With HSE06, we obtain for a Sb dopant on a Ti site in 1T-titanium(IV) sulfide (1 in every 9 substituted) a calculated gap between the highest occupied and lowest unoccupied levels of 0.000 eV.
With EV93, we obtain for CoY2Zn in No. 225 a D(E) averaged from about 0.4 eV below to about 0.4 eV above EF of 0.748 states/eV per atom.